First-principles data

r²SCAN+D3(BJ) predicts that LiH4N3C3O4 (space group P-1, No. 2) (remark: doubtful: it includes the strain energy of another functional's geometry) has an energy of formation of -0.93 eV per atom.